ScTiCo$_2$Be$_{18}$Si$_4$ (I4/mcm, No. 140) by GGA-PBEsol → bulk modulus 135 GPa